Simulation summary

Q: What does DFT (r2SCAN) give for the (001) surface of Ba3Er2Cu2PtO10 (space group C2/m) (ending in half a plane of O over Cu, ErO2, Ba, ErO2, Cu, 2 O and O, from the bulk band edges) (remark: 4f levels left out)?
A: The electron affinity (EA) is 3.80 eV.

Task: estimate the RPA+ on HSE06's orbitals result for Mg migration by the interstitial mechanism in GaP (zinc-blende, charge +2).
Answer: migration energy for three-dimensional diffusion 1.05 eV

Q: What does DFT (r2SCAN) give for the B-Mn pair (B_{Ga}–Mn_{Ga}) in gallium nitride (GaN)?
A: The binding energy of the complex (> 0 is attractive) for (B_{Ga}–Mn_{Ga}) (q = +2) from B_{Ga} (q = 0) + Mn_{Ga} (q = +2) is 0.37 eV, the binding energy of the complex (> 0 is attractive) for (B_{Ga}–Mn_{Ga}) (q = +1) from B_{Ga} (q = 0) + Mn_{Ga} (q = +1) is 0.20 eV, the binding energy of the complex (> 0 is attractive) for (B_{Ga}–Mn_{Ga}) (q = 0) from B_{Ga} (q = 0) + Mn_{Ga} (q = 0) is 0.21 eV and the binding energy of the complex (> 0 is attractive) for (B_{Ga}–Mn_{Ga}) (q = -1) from B_{Ga} (q = 0) + Mn_{Ga} (q = -1) is 0.16 eV.

Task: estimate the DFT (r2SCAN) result for a (0 0 1) slab of ZrRhSi (zirconium rhodium silicide) (space group No. 62) (Zr termination above Si).
Answer: E_vac − E_F 3.52 eV

Q: What does r2SCAN with HSE06 band edges give for P replacing O (P_{O}) in ferroelectric orthorhombic hafnium oxide (4a site at (0.13, 0.43, 0.36)) (remark: further charges may be stable)?
A: The PL FWHM (300 K, hole capture, initial charge -1) is 0.60 eV.

Q: What does DFT (r2SCAN) give for Nd/Sb site exchange in NdOs4Sb12 (neodymium osmium antimonide) (space group No. 204) (charge: 0)?
A: The site-exchange energy for two neighboring atoms is 2.79 eV.

Task: estimate the hybrid DFT (HSE06) result for a random alloy of GaSb0.622As0.378 (space group F-43m).
Answer: calculated bandgap 0.83 eV

Task: estimate the hybrid DFT (HSE06) result for migration of the C interstitial in hexagonal lanthanum oxide (charge state -2) (remark: this method missed its lab check).
Answer: (0 0 1) in-plane migration barrier 2.02 eV

Q: What does hybrid DFT (HSE06) give for an arsenic–boron divacancy (V_{As}–V_{B}) in cubic boron arsenide (space group No. 216) (remark: v_As–v_B can rearrange into a lower defect; v_As(-1) can rearrange into a lower defect)?
A: The binding energy of the complex (> 0 is attractive) for (V_{As}–V_{B}) (q = -3) from V_{As} (q = -1) + V_{B} (q = -2) is 1.87 eV.

Q: What does r2SCAN with HSE06 band edges give for interstitial H in Ag2ZnSnS4 (space group I-4) (in the growth that favours it most)?
A: The defect formation energy at the valence band maximum (q = +1) is 0.39 eV and the defect formation energy at the valence band maximum (q = -1) is 3.37 eV.

Q: What does DFT (r2SCAN) give for YScN2 (space group R-3m)?
A: The d_NN(Sc–N) is 2.31 angstrom and the d_NN(Y–N) is 2.40 angstrom.

Task: estimate the r2SCAN with HSE06 band edges result for an O interstitial (O_{i}) in bixbyite scandium oxide.
Answer: N_unpaired (q = +2) 0.00, N_unpaired (q = +1) 1, N_unpaired (q = 0) 0.00 and N_unpaired (q = -2) 0.00